{"formula": "NpTe", "sg": "Fm-3m", "case": "(110) surface, 12.9 Å film", "xc": "DFT-r2SCAN", "work function φ [eV]": 3.08}
{"formula": "tetragonal AuZr", "sg": "#129", "case": "(100) surface, 12.3 Å slab", "xc": "DFT-PBEsol", "work function φ [eV]": 3.63}
{"formula": "cubic AlCuNiCo", "sg": "#216", "case": "(110) surface, 6.0 Å slab", "xc": "DFT-PBEsol", "work function φ [eV]": 4.90}
{"formula": "ScRhAs", "sg": "P-62m", "case": "(10-10) surface, 5.7 Å film", "xc": "DFT-PBEsol", "work function φ [eV]": 3.67}
{"formula": "Ba2CuZn", "sg": "P63/mmc", "case": "(10-11) surface, 11.2 Å film", "xc": "DFT-r2SCAN", "work function φ [eV]": 2.22}
{"formula": "Al₅Ni₂", "case": "(001) surface slab, ~10 Å thick, outermost Al replaced by Ga", "xc": "HISS", "work function φ [eV]": 4.65}
{"formula": "GaNiSc₂", "case": "(110) surface slab, around 9 Å in thickness, indices relative to the ordered structure's axes, outermost Ni exchanged for Pd", "xc": "vdW-DF-cx", "work function φ [eV]": 3.90}
{"formula": "monoclinic IrLaO₄", "sg": "#14", "case": "(001) surface, 7.4 Å slab", "xc": "r2SCAN+rVV10", "work function φ [eV]": 4.56}
{"formula": "orthorhombic IrV₁₁", "sg": "#71", "case": "(001) surface, 12.5 Å slab", "xc": "r2SCAN+SOC", "work function φ [eV]": 4.83}
{"formula": "Sc3AgAl3Ge2", "sg": "P-62m", "case": "(10-10) surface, 17.5 Å film", "xc": "DFT-PBEsol", "work function φ [eV]": 3.34}
{"formula": "YGe", "sg": "I41/amd", "case": "(001) surface, 10.6 Å film", "xc": "MVS", "work function φ [eV]": 2.34}
{"formula": "AlBiO4", "sg": "Cmmm", "case": "(100) surface, 9.7 Å film", "xc": "vdW-DF3-opt2", "work function φ [eV]": 7.13}
{"formula": "monoclinic Au₃SrSi₂", "sg": "#12", "case": "(100) surface, 7.3 Å slab", "xc": "DFT-PBEsol", "work function φ [eV]": 3.44}
{"formula": "orthorhombic Co₃TaTi₂", "sg": "#74", "case": "(001) surface, 11.8 Å slab", "xc": "DFT-PBEsol", "work function φ [eV]": 4.41}
{"formula": "Sn₂AgLa₂", "case": "(100) surface slab, with a thickness of about 8 Å, orientation given in the ordered crystal's own axes", "xc": "DFT-HSE06", "work function φ [eV]": 2.88}
{"formula": "Ag7Cu2", "sg": "P-1", "case": "(100) surface, 19.2 Å film", "xc": "DFT-PBEsol", "remark": "doubtful: a label or description may not fit the structure that was computed", "work function φ [eV]": 4.31}
{"formula": "monoclinic Ag₂Y₃Si₄", "sg": "#12", "case": "(010) surface, 4.2 Å slab", "xc": "DFT-r2SCAN", "work function φ [eV]": 4.01}
{"formula": "tetragonal NiIr₂O₆", "sg": "#136", "case": "(001) surface, 4.6 Å slab", "xc": "DFT-PBEsol", "remark": "doubtful", "work function φ [eV]": 5.13}
{"formula": "trigonal GaIn₂As₂Sb", "sg": "#164", "case": "(10-10) surface, 13.6 Å slab", "xc": "DFT (LDA)", "work function φ [eV]": 4.72}
{"formula": "Nb6FeAs2", "sg": "P-62m", "case": "(10-10) surface, 18.3 Å film", "xc": "DFT-HSE06", "work function φ [eV]": 4.10}
{"formula": "ZrKTe₂", "case": "(11-20) surface slab, around 8 Å in thickness, indices relative to the ordered structure's axes, outermost K exchanged for Cs", "xc": "DFT-PBEsol", "work function φ [eV]": 3.05}
{"formula": "Ta3W2Mo3", "sg": "Immm", "case": "(010) surface, 4.5 Å film", "xc": "r2SCAN+SOC", "work function φ [eV]": 4.61}
{"formula": "orthorhombic Ga₂In₃As₃Sb₂", "sg": "#44", "case": "(100) surface, 6.5 Å slab", "xc": "SOGGA", "remark": "doubtful", "work function φ [eV]": 4.52}
{"formula": "tetragonal Pd₇LaAs₂", "sg": "#139", "case": "(100) surface, 8.3 Å slab", "xc": "DFT-HSE06", "work function φ [eV]": 4.05}